DFT results

* InAl7N8 (Cm), substitutional Br on the N site (Br_N), an ordered alloy, on the 2a site with 4 Al neighbours at a mean 1.94 Å: HSE06 (remark: this charge state isn't settled) d_min(Br–Al), q = +2 2.42 Å, displacement of Br from the lattice site in charge state +2 0.13 Å, d_min(Br–Al), q = 0 2.40 Å, displacement of Br from the lattice site in charge state 0 0.12 Å